Simulation summary

transition-state theory on rev-vdW-DF2//r2SCAN+rVV10 (no better than guessing on published processes) run on clean (100) face of TiN versus amorphous Si3N4 carrying 4.3 NH2 and 4.3 NH groups per square nanometer, initial uptake of tricarbonyl(trimethylenemethane)ruthenium after the inhibitor N,N-dimethylaniline (100 Pa; a layer with a one-molecule gap in each cell wherever it stays), precursor at 10 Pa (remark: this method missed its lab check on sticking probabilities; first steps on ideal surfaces, not a film's selectivity; one patch of a glass that a learned potential made; the limits are for a further step that takes 1 s or no time; the slab has a lower form; this approach missed its lab check on selectivity) finished: lower limit of log10 of the uptake rate on TiN(100) over that on Si3N4 at 150 °C = 3.8, lower limit of log10 of the uptake rate on TiN(100) over that on Si3N4 at 250 °C = 0.6, lower limit of log10 of the uptake rate on TiN(100) over that on Si3N4 at 350 °C = -1.6, upper end of the estimated range of log10 of the TiN(100)-to-Si3N4 uptake rate ratio at 150 °C = 13.7, upper end of the estimated range of log10 of the TiN(100)-to-Si3N4 uptake rate ratio at 250 °C = 12.0, upper end of the estimated range of log10 of the TiN(100)-to-Si3N4 uptake rate ratio at 350 °C = 9.7